Task: estimate the r2SCAN result for rhombohedral ScAu6Zn8 in R-3, no. 148.
Answer: plasma frequency 4.37 eV, rms Fermi velocity 6.81 ×10⁵ m/s, resistivity times mean free path 18.9 ×10⁻¹⁶ Ω m², lowest plasma frequency 4.11 eV, highest plasma frequency 4.50 eV and resistivity times mean free path along best axis 18.0 ×10⁻¹⁶ Ω m²

Q: What does r2SCAN give for monoclinic La6Ir2PtAu3 in C2/m, no. 12?
A: The plasma frequency is 3.41 eV, the rms Fermi velocity is 4.61 ×10⁵ m/s, the resistivity times mean free path is 21.4 ×10⁻¹⁶ Ω m², the lowest plasma frequency is 3.24 eV, the highest plasma frequency is 3.70 eV and the resistivity times mean free path along best axis is 18.0 ×10⁻¹⁶ Ω m².

Task: estimate the r2SCAN result for orthorhombic Zr5Pt in Cmmm, no. 65.
Answer: plasma frequency 3.61 eV, rms Fermi velocity 3.54 ×10⁵ m/s, resistivity times mean free path 14.8 ×10⁻¹⁶ Ω m², lowest plasma frequency 2.79 eV, highest plasma frequency 4.14 eV and resistivity times mean free path along best axis 11.2 ×10⁻¹⁶ Ω m²

Q: What does r2SCAN give for monoclinic Y3Zn2Ge4 in C2/m, no. 12?
A: The plasma frequency is 2.87 eV, the rms Fermi velocity is 4.13 ×10⁵ m/s, the resistivity times mean free path is 27.5 ×10⁻¹⁶ Ω m², the lowest plasma frequency is 2.15 eV, the highest plasma frequency is 3.28 eV and the resistivity times mean free path along best axis is 20.9 ×10⁻¹⁶ Ω m².